Q: What does DFT-r2SCAN give for GePd2Si (Pmc2_1) (m/n superlattice, m = 1, n = 1)?
A: The mean distance from Si to its 8 nearest neighbours is 2.624 Å.